GGA-PBEsol predicts that WNi3Pt [Cm] has a computed energy band gap of 0.00 eV.
r2SCAN meta-GGA gives orthorhombic Si₂Zr [Cmcm] a DOS near EF (about ±0.2 eV) of 0.234 states/eV per atom.
GFN1-xTB (tight binding) predicts that Pd7Cd [Fm-3m] (-1.2% uniaxial strain along [110]) has a cell volume per atom of 15.9 Å3/atom.
r²SCAN-L predicts that tetragonal Mo₂PSi [P4mm] has a cell volume per atom of 14.0 Å3/atom.
MACE-MPA-0 (machine-learned potential) predicts that orthorhombic Cr₃Nb [Immm] has a bulk modulus K of 234 GPa.
HSE06 hybrid DFT predicts that tetragonal ordered Ta₂.₅Nb₀.₅C₂ [P4/m] has a minimum optical phonon frequency ω_min at the Γ point (imaginary modes negative) of 74.95 cm-1.
MACE-MPA-0 (machine-learned potential) gives NbPd3Zn2 [P4/mmm] a minimum optical phonon frequency ω_min at the Γ point (imaginary modes negative) of 77.54 cm-1.
GGA-PBEsol predicts that tetragonal Li₃NbO₄ [I4/mmm] (biaxial ε∥ = +1.5%, (110) plane) (remark: without LO-TO splitting) has a highest optical phonon frequency at Γ of 679 cm-1.
HSE06 hybrid DFT predicts that tetragonal Mo₅Ta [P4/mmm] has a computed energy band gap of 0.00 eV.
GGA-PBEsol gives hexagonal Au₂CaGa₃ [P6/mmm] a DOS near EF (about ±0.2 eV) of 0.301 states/eV per atom, a directionally averaged bare plasma frequency of 6.683 eV, an ab-plane unscreened plasma frequency of 6.493 eV, a Drude plasma energy ħω_p along the c axis of 7.047 eV, a product of resistivity and electron mean free path, averaged over directions of 11.86 10⁻¹⁶ Ω m² and a (ρλ)_ab of 11.83 10⁻¹⁶ Ω m².
HSE06+D3(BJ) predicts that rhombohedral S₅SeSn₃ [R3] ([112̄0] axis strained by -2.25%, remaining dimensions unchanged) (remark: without LO-TO splitting) has a highest optical phonon frequency at Γ of 355 cm-1.
HSE06 hybrid DFT predicts that tetragonal GaNi₂Pd [P4/mmm] (remark: doubtful: it relaxed to a cell whose proportions differ from the given one's by over 8%) has a ΔEf of -0.46 eV/atom.
HSE06 hybrid DFT predicts that cubic AgCu₄Sn [F4̄3m] has a computed energy band gap of 0.00 eV.
SCAN gives tetragonal As₂KMg₂Na [P4mm] (remark: doubtful: it includes the strain energy of another functional's geometry) a ΔEf of -0.77 eV/atom.
Stillinger-Weber (force field) predicts that trigonal Hg₃S₂Se [P31m] has a cell volume per atom of 26.1 Å3/atom.
r²SCAN+SOC predicts that monoclinic Cl₈Hg₂PdRb₂ [C2/m] (+1.5% [010]/[001] shear strain) has an elastic strain energy of 0.082 meV/atom and a shear component of the stress tensor of 0.061 GPa.
PET-OMAD-S (machine-learned potential) gives monoclinic C₃Ge₂PbSi₄ [Cm] a cell volume per atom of 15.2 Å3/atom.
r²SCAN+D3(BJ)-ATM gives tetragonal CsFr₂H₃ [I4/mmm] a static dielectric constant ε0 of 9.5.
DFT-LDA gives CuAlSe2 [P63/mmc] (remark: doubtful) a relative permittivity εr (electronic contribution, averaged over directions) of 7.992 and an isotropically averaged refractive index n(λ → ∞) of 2.827. Experiment gives CuAlSe2 (I-42d) an electronic permittivity of 6.3 (298 K, from refractive index squared). Experiment gives CuAlSe2 (chalcopyrite, I-42d) a refractive index of 2.6.
PBEsol+DMFT gives orthorhombic BiFe₂O₈Sb [Immm] ([100] axis strained by +2.4%, remaining dimensions unchanged) a computed energy band gap of 0.98 eV.
HSEsol predicts that Rb2LiBi [Cmcm] has a computed energy band gap of 0.85 eV.
r²SCAN+D3(BJ) predicts that hexagonal S₂Se₂TiW [P6̄m2] has a minimum optical phonon frequency ω_min at the Γ point (imaginary modes negative) of 23.16 cm-1.
r2SCAN meta-GGA predicts that rhombohedral AlBaCu₂ [R3̄m] has a cell volume per atom of 23.0 Å3/atom.
HSE03 predicts that tetragonal Cu₂VZn [P4/mmm] has a DOS near EF (about ±0.2 eV) of 0.611 states/eV per atom and a ⟨vF⟩ of 4.846 10⁵ m/s.
GGA-PBEsol predicts that monoclinic GeSiTa [C2/m] has an EPC constant λ of 0.271 and an electron mean free path at 300 K of 13.66 nm.
HSE06 hybrid DFT predicts that triclinic Cd₂Mg₃Se₆Zn [P1] has a computed energy band gap of 2.55 eV.
HSE06+BSE gives tetragonal O₄PbZr [I4̄m2] an Eb^exc of the direct-exciton ground state of 0.398 eV and a RI at 589 nm (incl. excitons) of 2.442.
MACE-MPA-0 (machine-learned potential) predicts that tetragonal Mg₂SrY [P4/mmm] has a ΔEf of -0.05 eV/atom.
TASK gives tetragonal BeCd₂HgTe₄ [I4̄2m] a directionally averaged hole effective mass (harmonic mean) of 0.266 m0.
SevenNet-0 (machine-learned potential) predicts that rhombohedral Cr₂Ti₃ [R3̄m] (remark: doubtful: it relaxed to a cell whose proportions differ from the given one's by over 8%) has a minimum optical phonon frequency ω_min at the Γ point (imaginary modes negative) of 113.7 cm-1.
HSE06 hybrid DFT predicts that SnB2O3Cl2 [P31m] (remark: doubtful) has a directionally averaged hole effective mass (harmonic mean) of 1.143 m0.
GGA-PBEsol predicts that tetragonal SiTi [P4/mmm] has a (ρλ)_ab of 9.911 10⁻¹⁶ Ω m² and a c-axis resistivity scaling figure of merit (ρ0λ) of 8.619 10⁻¹⁶ Ω m².